First-principles data

Crystal; Symmetry; System; Functional; Result; measured
OsRuFe2P8; C2/m; uniaxial [001] strain of +2%, laterally clamped; HSE06; lowest optical phonon at the zone centre (negative if imaginary) 122.7 cm⁻¹; -
Tl2SiCl6; Fm-3m; -; N12; "lowest optical phonon at the zone centre (negative if imaginary) -87.20 cm⁻¹; mean electronic relative permittivity 3.490; long-wavelength refractive index (mean over directions) 1.868; birefringence (extraordinary less ordinary index) 0.000"; -
Na4CdN2; R-3m; -; PET-OMAD-S (machine-learned potential); lowest optical phonon at the zone centre (negative if imaginary) 122.9 cm⁻¹; -
GeF4; I-43m; external pressure of 6 GPa; PBEsol+D3; lowest optical phonon at the zone centre (negative if imaginary) 145.2 cm⁻¹; -
ordered Sn0.5Ge0.5S2; I-4; under biaxial strain of +3% in the (100) plane; HSE06; lowest optical phonon at the zone centre (negative if imaginary) 76.74 cm⁻¹; -
Zn3SbI3; Pm; -; PBEsol; lowest optical phonon at the zone centre (negative if imaginary) 30.59 cm⁻¹; -
LiNbO3-type MgTiO3; -; +2% biaxial strain parallel to (10-10), zero out-of-plane strain; r2SCAN; "lowest optical phonon at the zone centre (negative if imaginary) 234.3 cm⁻¹; mean electronic relative permittivity 4.603; long-wavelength refractive index (mean over directions) 2.145"; unstrained MgTiO3 (geikielite (hexagonal), R-3): refractive index 2.19 (mean index)
HgIn4As4Se; R3m; -; r2SCAN; lowest optical phonon at the zone centre (negative if imaginary) 20.87 cm⁻¹; -
LaY2Cu; P4mm; -; HSE06; lowest optical phonon at the zone centre (negative if imaginary) 68.94 cm⁻¹; -
RbInO2; R-3m; -; PBEsol+D3; lowest optical phonon at the zone centre (negative if imaginary) 84.23 cm⁻¹; -
ordered Ge0.2Si0.8; I-4m2; external pressure of 1 GPa; GFN1-xTB (tight binding); lowest optical phonon at the zone centre (negative if imaginary) 73.43 cm⁻¹; -
A15 V3Sn; Pm-3n; +1% biaxial strain in the (001) plane; CHGNet 0.3.0 (machine-learned potential); lowest optical phonon at the zone centre (negative if imaginary) 78.12 cm⁻¹; -
ZnAl4As4S; R3m; under biaxial strain of +1.6% in the (0001) plane; r2SCAN; "lowest optical phonon at the zone centre (negative if imaginary) 53.98 cm⁻¹; mean electronic relative permittivity 7.732; long-wavelength refractive index (mean over directions) 2.781"; -
wurtzite MgSe; P6_3mc; under biaxial strain of -4.5% in the (10-10) plane; r2SCAN; lowest optical phonon at the zone centre (negative if imaginary) 55.40 cm⁻¹; -
InGa5Sb6; R3; under biaxial strain of +2% in the (0001) plane; r2SCAN; lowest optical phonon at the zone centre (negative if imaginary) 39.96 cm⁻¹; -
W5Mo4; I4/mmm; external pressure of 2.5 GPa; r2SCAN; lowest optical phonon at the zone centre (negative if imaginary) 121.5 cm⁻¹; -
Na2YBiSe4; P2/m; on the lattice of Na2AcBiSe4; PBEsol; lowest optical phonon at the zone centre (negative if imaginary) 44.15 cm⁻¹; -
NaLuO2; P6_3/mmc; external pressure of 6 GPa; r2SCAN; "lowest optical phonon at the zone centre (negative if imaginary) 41.82 cm⁻¹; mean electronic relative permittivity 3.459; long-wavelength refractive index (mean over directions) 1.860; birefringence (extraordinary less ordinary index) -0.236"; -
ZrTiSe2Te2; P3m1; uniaxial [11-20] strain of +1%, laterally clamped; r2SCAN+D3(BJ); lowest optical phonon at the zone centre (negative if imaginary) 23.58 cm⁻¹; -
Pt2AuAg3; P4/mmm; external pressure of 3 GPa; HSE06; lowest optical phonon at the zone centre (negative if imaginary) 48.88 cm⁻¹; -
Sr2Mg2PdPtSi4; C222; under biaxial strain of +0.75% in the (100) plane; PET-OMat-S (machine-learned potential); lowest optical phonon at the zone centre (negative if imaginary) 80.85 cm⁻¹; -
vacancy-ordered double perovskite Cs2TiBr6; -; at the lattice parameters of Cs2ZrBr6; r2SCAN; "lowest optical phonon at the zone centre (negative if imaginary) 32.89 cm⁻¹; mean electronic relative permittivity 3.371; long-wavelength refractive index (mean over directions) 1.836; birefringence (extraordinary less ordinary index) 0.000"; -
SrGe2Se3; P-3m1; -; PBEsol; lowest optical phonon at the zone centre (negative if imaginary) -29.40 cm⁻¹; -
SrCdOTe; P6_3mc; -; vdW-DF2; lowest optical phonon at the zone centre (negative if imaginary) 35.60 cm⁻¹; -